ZrO(CO3) (space group Amm2, #38) was studied in r2SCAN+rVV10, where its ΔHf equals -2.45 eV atom⁻¹.
MoIn4S2 (space group P3m1) was studied in r2SCAN+rVV10, where its ΔHf equals -0.39 eV atom⁻¹.
Within r2SCAN+rVV10, Cs2H(SH) (space group P4mm, #99) is found to have a ΔHf of -0.67 eV atom⁻¹.
stibioclaudetite (SbAsO3) (space group P21/c) was studied in r2SCAN+D4, where its ΔHf equals -1.38 eV atom⁻¹.
Cs2ThSe3 (space group Cmcm, #63) was studied in DFT-r2SCAN, where its ΔHf equals -1.75 eV atom⁻¹.
Within r2SCAN+rVV10, K3AsI (space group P63/mmc) is found to have a ΔHf of -0.76 eV atom⁻¹.
Within DFT-PBEsol, NbO2(ClO2) (space group P2_1, #4) is found to have a ΔHf of -1.44 eV atom⁻¹.
Within DFT-HSE06, BiAlTeO6 (space group P6_322, #182) is found to have a ΔHf of -1.67 eV atom⁻¹.
Within DFT-HSE06, La4O5Te (space group P-3m1, #164) is found to have a ΔHf of -3.28 eV atom⁻¹.
Within r2SCAN+rVV10, BaSnGeF (space group P4/nmm, #129) is found to have a ΔHf of -1.78 eV atom⁻¹.
Within r2SCAN+rVV10, Na2InPb (space group Pmmm) is found to have a ΔHf of -0.18 eV atom⁻¹.
Ra7BaPt (space group I4mm, #107) was studied in DFT-r2SCAN, where its ΔHf equals -0.24 eV atom⁻¹.
Ca3Au3PbAs2 (space group P-62m) was studied in DFT-r2SCAN, where its ΔHf equals -0.85 eV atom⁻¹.
Li2RhCu (space group R-3m) was studied in DFT-r2SCAN, where its ΔHf equals -0.07 eV atom⁻¹.
SrZnH4 (space group Cmc2_1, #36) was studied in DFT-r2SCAN, where its ΔHf equals -0.35 eV atom⁻¹.
KSrAs (space group P6_3/mmc, #194) was studied in DFT-HSE06, where its ΔHf equals -0.86 eV atom⁻¹.